Within HSE06 hybrid DFT, Y incorporated on the Hf sublattice complexed with N incorporated on the O sublattice in HZO (space group Pc, no. 7) (polar orthorhombic phase, Hf and Zr in alternate (001) planes, charge +3, spin 1/2, on the O site with 2 Hf and 1 Zr at a mean 2.11 Å, about C1 symmetry, nucleus: Zr with 6 O at 1.99 to 2.24 Å and 1 N at 2.26 Å, 2.26 Å from the atom with the most spin) is found to have a net f spin on the atom (in its PAW sphere) of 0.002 electrons. Within HSE06 hybrid DFT, N on O's site next to N on O's site in monoclinic ZrO2 (space group P21/c) (charge +2, spin 1, on the O site with 3 Zr at a mean 2.09 Å and the O site with 3 Zr at a mean 2.09 Å, about C1 symmetry, nucleus: Zr with 6 O at 2.07 to 2.26 Å and 1 N at 2.28 Å, 2.28 Å from the atom with the most spin) (remark: the ground state is unsure) is found to have a net f spin on the atom (in its PAW sphere) of 0.001 electrons.